Simulation summary

* Br4CaCl4Sr3 (Cm, no. 8): DFT-PBEsol static εr 6.4
* B3P2Sb (P-4m2): DFT-r2SCAN atomic volume 13.6 Å3/atom
* SrCaCl2Br2 (P-1): SevenNet-l3i5 (machine-learned potential) atomic volume 31.8 Å3/atom
* Ag4RuTi3 (P4/mmm, no. 123), at the lattice parameters of Ti3RuPd4: DFT-PBEsol magnetic moment per atom 0.06 μ_B/atom
* Ag2S4ScY (Cmm2, no. 35): TASK me* 0.87 m0
* AlPtZr (P-62m, no. 189): DFT-r2SCAN (remark: doubtful: it relaxed to a cell whose proportions differ from the given one's by over 8%) atomic volume 17.7 Å3/atom
* CSiSn6 (P3m1, no. 156), +0.75% (0001) biaxial strain: DFT-r2SCAN N(E) within ~0.2 eV of EF 0.230 states/eV per atom, strain energy per atom 0.973 meV atom⁻¹, average in-plane stress (σxx + σyy)/2 (tensile > 0) 0.771 GPa
* silver aluminum disulfide (P3m1, no. 156): EV93 one-third of the trace of the high-frequency dielectric tensor 6.959, directionally averaged long-wavelength refractive index 2.638, signed birefringence (nε − nω) 0.179 [experiment: AgAlS2 (chalcopyrite, I-42d): refractive index 2.3]
* Au4InPd (C2/m, no. 12): DFT-PBEsol atomic volume 17.1 Å3/atom
* As2OSe2 (P21, no. 4): rMGGAC me* 0.25 m0
* AgCuIr (P4/nmm, no. 129): OFR2 N(E) within ~0.2 eV of EF 0.894 states/eV per atom
* Hf2Pt3Al (R-3m): DFT-PBEsol C33 385.4 GPa, C44 41.13 GPa, direction-averaged Drude plasma frequency 3.166 eV, intraband plasma energy for polarisation parallel to the basal plane 3.074 eV, Drude plasma energy ħω_p along the c axis 3.342 eV, ⟨ρλ⟩ (orientational average) 13.60 10⁻¹⁶ Ω m²
* Sc2TeS (P63/mmc), -3.6% biaxial strain in the (0001) plane, other dimensions held: SCAN N(E) within ~0.2 eV of EF 0.279 states/eV per atom, strain energy per atom 36.04 meV atom⁻¹, average in-plane stress (σxx + σyy)/2 (tensile > 0) -7.517 GPa
* AlAuSr2 (R3m, no. 160), at the lattice parameters of Sr2PdAl: DFT-PBEsol basal-plane ρe-ph at 300 K 44.37 μΩ-cm, phonon contribution to the c-axis resistivity at 300 K 76.31 μΩ-cm, e-ph coupling constant 0.519, electronic mean free path at T = 300 K 3.947 nm
* CoGeZr2 (P21/m, no. 11): DFT-HSE06 (remark: without LO-TO splitting) maximum zone-center phonon frequency (no LO-TO splitting) 240 cm^-1
* Ca2SnGeSe4 (P2/m): DFT-r2SCAN (remark: doubtful) one-third of the trace of the high-frequency dielectric tensor 9.126, directionally averaged long-wavelength refractive index 3.021